## SrHfSiO5 (space group C2/c), holes
r2SCAN with spin–orbit coupling results
Seebeck coefficient at 300 K (doping 1e+18 per cm³): 718 μV/K
Seebeck coefficient at 300 K (doping 1e+19 per cm³): 520 μV/K
Seebeck coefficient at 300 K (doping 1e+20 per cm³): 321 μV/K
Seebeck coefficient at 300 K (doping 1e+21 per cm³): 113 μV/K

## Sr6Se5 (space group C2/m), free carriers (electrons)
r2SCAN with spin–orbit coupling results
remark: The undoped crystal's own electrons and holes change the coefficient by 10 μV/K or more up to 10¹⁹ per cm³ at 600 K and up to 10²⁰ at 900 K, and the second set's often at heavier doping and lower temperature too. Those values hang on the gap, and on giving electrons and holes the same relaxation time. r2SCAN usually makes a gap too narrow. HSE06 gives these bands a gap of 0.71 eV
Seebeck coefficient at 300 K (doping 1e+18 per cm³): -525 μV/K
Seebeck coefficient at 300 K (doping 1e+19 per cm³): -329 μV/K
Seebeck coefficient at 300 K (doping 1e+20 per cm³): -148 μV/K
Seebeck coefficient at 300 K (doping 1e+21 per cm³): -31 μV/K

## Zn2SiO5 (space group Imm2), holes
HSE06 with spin–orbit coupling results
remark: The holes are so heavy that they may hop rather than move in bands, which the calculation assumes
Seebeck coefficient at 300 K (doping 1e+18 per cm³): 776 μV/K
Seebeck coefficient at 300 K (doping 1e+19 per cm³): 577 μV/K
Seebeck coefficient at 300 K (doping 1e+20 per cm³): 378 μV/K
Seebeck coefficient at 300 K (doping 1e+21 per cm³): 178 μV/K

## CsCu2Cl3 (space group Cmcm), free carriers (electrons)
r2SCAN with spin–orbit coupling results
Seebeck coefficient at 300 K (doping 1e+18 per cm³): -380 μV/K
Seebeck coefficient at 300 K (doping 1e+19 per cm³): -192 μV/K
Seebeck coefficient at 300 K (doping 1e+20 per cm³): -58 μV/K

## La4YN5 (space group I4), free carriers (electrons)
r2SCAN with spin–orbit coupling results
remark: The undoped crystal's own electrons and holes change the coefficient by 10 μV/K or more up to 10¹⁸ per cm³ at 600 K and up to 10¹⁹ at 900 K, and the second set's often at heavier doping and lower temperature too. Those values hang on the gap, and on giving electrons and holes the same relaxation time. r2SCAN usually makes a gap too narrow. HSE06 gives these bands a gap of 0.92 eV
Seebeck coefficient at 300 K (doping 1e+18 per cm³): -368 μV/K
Seebeck coefficient at 300 K (doping 1e+19 per cm³): -182 μV/K
Seebeck coefficient at 300 K (doping 1e+20 per cm³): -56 μV/K

## Mg3Hf2TiN6 (space group C2/m), electrons
r2SCAN with spin–orbit coupling results
remark: The undoped crystal's own electrons and holes change the coefficient by 10 μV/K or more up to 10¹⁸ per cm³ at 900 K, and the second set's often at heavier doping and lower temperature too. Those values hang on the gap, and on giving electrons and holes the same relaxation time. r2SCAN usually makes a gap too narrow. HSE06 gives these bands a gap of 1.73 eV
Seebeck coefficient at 300 K (doping 1e+18 per cm³): -489 μV/K
Seebeck coefficient at 300 K (doping 1e+19 per cm³): -299 μV/K
Seebeck coefficient at 300 K (doping 1e+20 per cm³): -145 μV/K
Seebeck coefficient at 300 K (doping 1e+21 per cm³): -41 μV/K

## ZnInON (space group Pmc21), electrons
HSE06 with spin–orbit coupling results
Seebeck coefficient at 300 K (doping 1e+18 per cm³): -239 μV/K
Seebeck coefficient at 300 K (doping 1e+19 per cm³): -86 μV/K
Seebeck coefficient at 300 K (doping 1e+20 per cm³): -24 μV/K

## AgGaSeS (space group I2_12_12_1), holes
r2SCAN with spin–orbit coupling results
remark: The undoped crystal's own electrons and holes change the coefficient by 10 μV/K or more up to 10¹⁸ per cm³ at 900 K, and the second set's often at heavier doping and lower temperature too. Those values hang on the gap, and on giving electrons and holes the same relaxation time. r2SCAN usually makes a gap too narrow. HSE06 gives these bands a gap of 1.83 eV
Seebeck coefficient at 300 K (doping 1e+18 per cm³): 537 μV/K
Seebeck coefficient at 300 K (doping 1e+19 per cm³): 346 μV/K
Seebeck coefficient at 300 K (doping 1e+20 per cm³): 197 μV/K
Seebeck coefficient at 300 K (doping 1e+21 per cm³): 104 μV/K